Calculated properties

We ran RPBE on rescaled rev-vdW-DF2 geometries on the RuAl(110) slab with one O atom substituted at the Ru site 4.2 Å below its Al/Ru-terminated surface (O relaxes off the site) (remark: the same calculation in rev-vdW-DF2 missed its lab check on pure metals) and found that its substitution energy of O for Ru (O referenced to gas-phase H2O minus H2, Ru to solid Ru) is 2.86 eV.
We ran RPBE on rescaled rev-vdW-DF2 geometries on the TiSi(210) slab with one O atom substituted at the Ti site 0.8 Å below its Si/Ti-terminated surface (axes b < c < a, O relaxes off the site) (remark: the same calculation in rev-vdW-DF2 missed its lab check on pure metals; metastable, as the impurity lies over 1 eV lower away from the site) and found that its substitution energy of O for Ti (O referenced to gas-phase H2O minus H2, Ti to solid Ti) is 2.51 eV and its energy of segregation from the corresponding site 5.1 Å deep to this site (negative if favorable) is -1.16 eV.
When Pt substituting for one Rh atom 4.5 Å beneath the stepped Rh(211) surface is calculated with r2SCAN+rVV10 on rescaled rev-vdW-DF2 geometries (remark: the same calculation in rev-vdW-DF2 missed its lab check on pure metals; the slab may have a lower magnetic state), the E_sub (Pt replacing Rh, solid Pt and Rh as references) is -0.07 eV.
When one Ti atom filling a monovacancy 0.7 Å beneath the Ru(10-10) surface is calculated with rev-vdW-DF2 (remark: this method missed its lab check on pure metals), the E_sub (Ti replacing Ru, solid Ti and Ru as references) is -1.58 eV and the energy of segregation from the corresponding site 4.6 Å deep to this site (negative if favorable) is -0.48 eV.
When In_Mo in the outermost atomic layer of Mo(100) is calculated with RPBE on rescaled rev-vdW-DF2 geometries (remark: the same calculation in rev-vdW-DF2 missed its lab check on pure metals), the In-on-Mo defect formation energy E_f (chemical potentials: gas-phase InH3 − 3/2 H2 for In, elemental solid for Mo) is -3.19 eV and the energy of segregation from the corresponding site 4.6 Å deep to this site (negative if favorable) is -2.96 eV.
We ran RPBE on rescaled rev-vdW-DF2 geometries on Ru in place of one Ni atom 3.3 Å below the Ni/Si-terminated NiSi(010) surface (axes b < a < c) (remark: the same calculation in rev-vdW-DF2 missed its lab check on pure metals) and found that its E_f(Ru_Ni) vs. solid Ru and FM bulk Ni is -0.01 eV and its energy of segregation from the corresponding site 5.0 Å deep to this site (negative if favorable) is -0.02 eV.
When the Al3Sc(111) slab with one In atom substituted at the Sc site 2.6 Å below its Al/Sc-terminated surface (In relaxes off the site) is calculated with BEEF-vdW on rescaled rev-vdW-DF2 geometries (remark: the same calculation in rev-vdW-DF2 missed its lab check on pure metals), the In-on-Sc defect formation energy E_f (chemical potentials: gas-phase InH3 − 3/2 H2 for In, elemental solid for Sc) is 0.78 eV and the energy of segregation from the corresponding site 4.9 Å deep to this site (negative if favorable) is -0.74 eV.
When Ti_Ta in a-Ta50C25N25 (mean over sites) is calculated with PBEsol on r2SCAN geometries (remark: not checked against measurements; a learned potential made the glass), the energy of substitution with Ti and Ta chemical potentials taken from the bulk elements is -0.77 eV.
When Ru_Pd in the outermost atomic layer of Pd(111) is calculated with r2SCAN+rVV10 on rescaled rev-vdW-DF2 geometries (remark: the same calculation in rev-vdW-DF2 missed its lab check on pure metals; magnetic, but relaxed without spin), the E_sub (Ru replacing Pd, solid Ru and Pd as references) is 1.03 eV and the energy of segregation from the corresponding site 4.5 Å deep to this site (negative if favorable) is 0.47 eV.
When Si-terminated Mo3Si(110) with one Mo atom 0.6 Å below the surface replaced by Ge is calculated with r2SCAN+rVV10 on rescaled rev-vdW-DF2 geometries (remark: the same calculation in rev-vdW-DF2 missed its lab check on pure metals), the E_sub (Ge replacing Mo, solid Ge and Mo as references) is 1.24 eV and the energy of segregation from the corresponding site 4.1 Å deep to this site (negative if favorable) is -0.59 eV.
When Ga in place of one Ni atom 3.8 Å below the Si-terminated NiSi2(111) surface is calculated with rev-vdW-DF2 (remark: this method missed its lab check on pure metals), the E_sub (Ga from GaH3(g) − 3/2 H2(g), Ni to FM bulk Ni) is 1.75 eV.
We ran BEEF-vdW on rescaled rev-vdW-DF2 geometries on bromine incorporated at one Si lattice site 4.4 Å beneath the Si-terminated (112) surface of MoSi2 (tetragonal) (remark: the same calculation in rev-vdW-DF2 missed its lab check on pure metals) and found that its Br_Si defect formation energy with chemical potentials fixed by gas-phase HBr minus ½ H2 for Br and the elemental solid for Si is 4.02 eV.
When Ru_Cu in the outermost atomic layer of Cu(100) is calculated with BEEF-vdW on rescaled rev-vdW-DF2 geometries (remark: the same calculation in rev-vdW-DF2 missed its lab check on pure metals), the E_sub (Ru replacing Cu, solid Ru and Cu as references) is 1.72 eV and the energy of segregation from the corresponding site 5.4 Å deep to this site (negative if favorable) is 0.81 eV.
When Hf substituting for one Si atom at a depth of 3.1 Å in Si-terminated C54 TiSi2(111) (axes a < b < c) is calculated with RPBE on rescaled rev-vdW-DF2 geometries (remark: the same calculation in rev-vdW-DF2 missed its lab check on pure metals; the clean surface is partly reconstructed), the E_sub (Hf replacing Si, solid Hf and Si as references) is 0.76 eV and the energy of segregation from the corresponding site 4.4 Å deep to this site (negative if favorable) is -0.46 eV.
We ran rev-vdW-DF2 on B in place of one Ta atom 0.9 Å below the N-terminated ε-TaN(10-11) surface (B relaxes off the site) (remark: this method missed its lab check on pure metals) and found that its B-on-Ta defect formation energy E_f (chemical potentials: gas-phase BH3 − 3/2 H2 for B, elemental solid for Ta) is 0.96 eV and its energy of segregation from the corresponding site 3.3 Å deep to this site (negative if favorable) is -1.68 eV.
When Cl substituting for one Ir atom 4.6 Å beneath the stepped Ir(211) surface is calculated with rev-vdW-DF2 (remark: this method missed its lab check on pure metals), the Cl_Ir defect formation energy with chemical potentials fixed by gas-phase HCl minus ½ H2 for Cl and the elemental solid for Ir is 4.80 eV.
When one Sb atom filling a monovacancy 2.4 Å beneath the Al(111) surface is calculated with RPBE on rescaled rev-vdW-DF2 geometries (remark: the same calculation in rev-vdW-DF2 missed its lab check on pure metals), the Sb-on-Al defect formation energy E_f (chemical potentials: gas-phase SbH3 − 3/2 H2 for Sb, elemental solid for Al) is -0.02 eV and the energy of segregation from the corresponding site 4.7 Å deep to this site (negative if favorable) is -0.09 eV.
When one rhodium atom incorporated on the aluminum sublattice of IrAl at 4.4 Å below the Al/Ir-terminated (110) face is calculated with r2SCAN+rVV10 on rescaled rev-vdW-DF2 geometries (remark: the same calculation in rev-vdW-DF2 missed its lab check on pure metals), the E_sub (Rh replacing Al, solid Rh and Al as references) is 3.74 eV.
When C in place of one N atom 2.1 Å below the TiN(100) surface is calculated with RPBE on rescaled rev-vdW-DF2 geometries (remark: the same calculation in rev-vdW-DF2 missed its lab check on pure metals), the substitution energy (C taken from gaseous CH4 minus 2 H2, N returned to gaseous NH3 minus 3/2 H2) is 1.57 eV and the energy of segregation from the corresponding site 4.3 Å deep to this site (negative if favorable) is -0.11 eV.
We ran BEEF-vdW on rescaled rev-vdW-DF2 geometries on Cl in place of one Al atom 5.3 Å below the Al-terminated Al3Ta(110) surface (remark: the same calculation in rev-vdW-DF2 missed its lab check on pure metals) and found that its Cl_Al defect formation energy with chemical potentials fixed by gas-phase HCl minus ½ H2 for Cl and the elemental solid for Al is 4.00 eV.
When Ag substituting for one Ru atom at a depth of 4.2 Å in Ru/Si-terminated RuSi(110) (CsCl structure) is calculated with r2SCAN+rVV10 on rescaled rev-vdW-DF2 geometries (remark: the same calculation in rev-vdW-DF2 missed its lab check on pure metals; run without spin, though it may be magnetic), the E_sub (Ag replacing Ru, solid Ag and Ru as references) is 3.58 eV.
When the Br_Si defect in the topmost plane of the Si-terminated (011) surface of IrSi (axes b < a < c, Br relaxes off the site) is calculated with r2SCAN+rVV10 on rescaled rev-vdW-DF2 geometries (remark: the same calculation in rev-vdW-DF2 missed its lab check on pure metals), the Br_Si defect formation energy with chemical potentials fixed by gas-phase HBr minus ½ H2 for Br and the elemental solid for Si is 0.94 eV.
When Pd-substituted NiAl(110) (one Al replaced in the terminating Al/Ni plane) is calculated with BEEF-vdW on rescaled rev-vdW-DF2 geometries (remark: the same calculation in rev-vdW-DF2 missed its lab check on pure metals), the E_sub (Pd replacing Al, solid Pd and Al as references) is 0.80 eV and the energy of segregation from the corresponding site 4.2 Å deep to this site (negative if favorable) is -0.07 eV.
We ran BEEF-vdW on rescaled rev-vdW-DF2 geometries on one Zn atom replacing one Al atom 1.1 Å under the Al-terminated (110) face of Al3Ti (remark: the same calculation in rev-vdW-DF2 missed its lab check on pure metals) and found that its E_sub (Zn replacing Al, solid Zn and Al as references) is 0.54 eV and its energy of segregation from the corresponding site 4.0 Å deep to this site (negative if favorable) is -0.05 eV.
When Mo in place of one Co atom 3.8 Å below the Si-terminated CoSi2(111) surface is calculated with rev-vdW-DF2 (remark: this method missed its lab check on pure metals; the thin clean slab is slightly more stable with its upper planes slid; a whole plane shifted sideways, so it may depend on the slab's size), the E_f(Mo_Co) vs. solid Mo and FM bulk Co is 2.30 eV.
When the N_Co defect at a site 1.9 Å under the (0001) surface of ferromagnetically ordered Co (N relaxes off the site) is calculated with r2SCAN+rVV10 on rescaled rev-vdW-DF2 geometries (remark: the same calculation in rev-vdW-DF2 missed its lab check on pure metals), the E_sub (N from NH3(g) − 3/2 H2(g), Co to FM bulk Co) is 3.18 eV and the energy of segregation from the corresponding site 4.0 Å deep to this site (negative if favorable) is 0.06 eV.
We ran DFT (r2SCAN) on W_Ru in a-Ru37Ta37N26 (mean over sites) (remark: not checked against measurements; a learned potential made the glass; only 2 sites gave a value) and found that its energy of substitution with W and Ru chemical potentials taken from the bulk elements is 0.74 eV.
When W_Pt in the outermost atomic layer of Pt(111) is calculated with RPBE on rescaled rev-vdW-DF2 geometries (remark: the same calculation in rev-vdW-DF2 missed its lab check on pure metals), the E_sub (W replacing Pt, solid W and Pt as references) is -0.73 eV.
We ran r2SCAN+rVV10 on rescaled rev-vdW-DF2 geometries on As in place of one Si atom in the top plane of the Si-terminated MnP-type RhSi(011) surface (axes b < a < c) (remark: the same calculation in rev-vdW-DF2 missed its lab check on pure metals) and found that its As-on-Si defect formation energy E_f (chemical potentials: gas-phase AsH3 − 3/2 H2 for As, elemental solid for Si) is -0.69 eV and its energy of segregation from the corresponding site 4.2 Å deep to this site (negative if favorable) is -0.76 eV.
We ran RPBE on r2SCAN geometries on Mo_Ta in a-Ni50Ta50 (mean over sites) (remark: not checked against measurements; a learned potential made the glass; only 2 sites gave a value) and found that its energy of substitution with Mo and Ta chemical potentials taken from the bulk elements is 0.09 eV.
We ran BEEF-vdW on rescaled rev-vdW-DF2 geometries on a single F-for-Ni substitution in the outermost atomic layer of the Ni-terminated (100) facet of δ-Ni2Si (axes b < a < c, F relaxes off the site) (remark: the same calculation in rev-vdW-DF2 missed its lab check on pure metals; the clean slab may be magnetic) and found that its substitutional defect formation energy E_f (F source: gaseous HF − ½ H2, Ni sink: ferromagnetic solid Ni) is -0.74 eV.
We ran r2SCAN+rVV10 on rescaled rev-vdW-DF2 geometries on C_Nb in the outermost atomic layer of Nb(110) (C relaxes off the site) (remark: the same calculation in rev-vdW-DF2 missed its lab check on pure metals) and found that its formation energy of substitutional C at the Nb site with respect to CH4(g) − 2 H2(g) and Nb(s) is 1.53 eV and its energy of segregation from the corresponding site 4.6 Å deep to this site (negative if favorable) is -1.60 eV.